compound; space group; system; functional; remark; electron affinity χ [eV]
CdGe2O5; P-1; (100) surface, 9.7 Å film; r2SCAN; -; 4.96
AlGaS₃(010) surface; #62; 7.1 Å film; rev-vdW-DF2; -; 4.17
YbCsS₂(11-20) surface; #166; 4.0 Å film; r2SCAN; 4f levels left out; 1.79
Th₂NBiO(100) surface; #119; 4.1 Å film; r2SCAN; -; 1.99
BeCu2I4; I-42m; (101) surface, 21.0 Å film; PBEsol; -; 2.74
MgCdS2; Pmmn; (010) surface, 13.2 Å film; HSE06; -; 3.65
Cu₂MnMgS₄(100) surface; #121; 8.0 Å film; LDA; -; 4.64
AlGeO₃(11-20) surface; #162; 7.3 Å film; r²SCAN+D3(BJ)-ATM; -; 4.59